DFT results

CsK2LaI6 (space group R3) / r2SCAN+rVV10 / La quadrupolar coupling constant CQ (absolute value): 10.6 MHz / La NQR frequency ν_NQR (highest line): 2.27 MHz
Zr2TaC3 (space group Pnma) / r²SCAN / interband ε2 at 3 eV: 12 / interband ε2 at 5 eV: 12
Sr2MgPt2 (space group Immm) / r²SCAN / density of states at the Fermi level with spin-orbit coupling: 0.45 per eV per atom
Pb4La2O7 (space group P-1) / r2SCAN+rVV10 / compression modulus: 33 GPa